Simulation summary

With r2SCAN+rVV10, we obtain for InCr2Te4 (Fd-3m) a mean Bader effective charge QB of In of 0.74 e, a mean Bader effective charge QB of Cr of 1.00 e and a mean Bader effective charge QB of Te of -0.69 e.
Calculations on C14H22Cd2N6O12 (P-1) with r2SCAN+rVV10 yield a me* at 6° from b of 13 m_e and an effective mass of electrons at an angle of 5° to the normal of the (100) plane of 47 m_e.